DFT results

- ZnSe (F-43m), in tension along [111], other stresses relaxed: r2SCAN interatomic distance of the most elongated Zn-Se neighbor pair at 12.5% strain in tension 2.707 Å, interatomic distance of the most elongated Zn-Se neighbor pair at 13.6% strain in tension 2.754 Å, interatomic distance of the most elongated Zn-Se neighbor pair at 15% strain in tension 2.827 Å, interatomic distance of the most elongated Zn-Se neighbor pair at 17.5% strain in tension 2.984 Å